Simulation summary

PdNi₅(001) (P2/m), 18.3 Å thick layer by PBEsol => mean distance to the nearest neighbour 2.457 Å, distance between the film's outermost nuclei 16.37 Å, shortest distance between two atoms 2.423 Å
YSc₂N₃(010) (Immm), 4.6 Å thick layer by PBEsol => ionization energy 3.1 eV
Zr₂GeSiO₈ (I4̄), Ta on the Zr site (Ta_Zr) (site 2 of 2), substitution level 1/4 by HSE06 => calculated widest gap near the Fermi level 3.443 eV, calculated gap between filled and empty levels 1.924 eV, net spin moment of the cell 1 μB, largest spin moment on one atom 0.773 μB
In₄Al₃GaSe₁₂ (R3), neutral Ga on the In site (Ga_In) (site 2 of 4), 40-atom cell, μ_i = μ_i(pure element) by r2SCAN+rVV10 (remark: doubtful: it includes the strain energy of another functional's geometry) => defect formation energy 0.6 eV
B₄PN₃ (Pm3̄m) by PBE => highest zone-centre vibration of the computed cell 829.5 cm⁻¹
Au₄O₃S₃(100) (C2), 12.9 Å thick layer by PBEsol => electron affinity 5.6 eV
HgZnS₂ (Cm) by HSE06+D3(BJ) => calculated widest gap near the Fermi level 1.570 eV, calculated gap between filled and empty levels 1.570 eV
MoCrSi₂(001) (P2₁), 4.7 Å thick layer by r2SCAN (remark: doubtful: the average over energy may be far from the value at the Fermi level itself, and can even change the other way) => density of states within about 0.2 eV of the Fermi level 0.791 states/eV per atom
ZrTiN2 (Pmmn) by PBEsol => energy of formation -1.9 eV/atom
GeLuScTiO6 (R3) by r2SCAN => calculated widest gap near the Fermi level 2.031 eV, calculated gap between filled and empty levels 2.031 eV
6H-ZnS(101̄0) (P6₃mc), 10.9 Å thick layer by HSE06@PBE => calculated band gap 2.1 eV; vs lab value: bulk ZnS (6H, P63mc): band gap 3.84 eV
CdHg₂Te₃ (P2) by PBE => calculated gap between filled and empty levels 0.000 eV
Al₄P₃As (R3m) by PBEsol => calculated smallest direct gap 2.119 eV
Zn₃SeTe₂(112̄0) (P3m1), 4.2 Å thick layer by RPBE => ionization energy 5.3 eV
TiCoGe (P6̄2m) by revPBE => density of states within about 0.4 eV of the Fermi level 0.789 states/eV per atom, spin polarisation near the Fermi level 5.94 %, largest spin moment on one atom 0.288 μB
rhombohedral Bi₂Se₃ (R3̄m), sheet, thickness of 3 layers by LDA => electron affinity 5.2 eV